Simulation summary

In₃BN₂As₂ (space group Cm, no. 8); PBEsol (remark: without LO-TO splitting); top optical phonon 868 cm⁻¹
BC8 silicon, 4 GPa; r²SCAN; shear modulus (Hill average) 79.53 GPa; Young's modulus (Hill average) 192.2 GPa; elastic constant C11 220.1 GPa; elastic constant C12 54.61 GPa; elastic constant C44 77.46 GPa; Poisson's ratio (Hill average) 0.208 [experimental value: Si (Fd-3m) at ambient pressure: shear modulus = 68.1 GPa (isotropic-solid value); Si (amorphous) at ambient pressure: Poisson's ratio = 0.22 (298 K); Si (phase not stated): Young's modulus = 164 GPa (polycrystal, indentation modulus, as-grown fluidized-bed granules, nanoindentation)]